{"formula": "CeZn3", "sg": "Cmcm", "xc": "r²SCAN", "total magnetic moment per atom [μB/atom]": 0.00}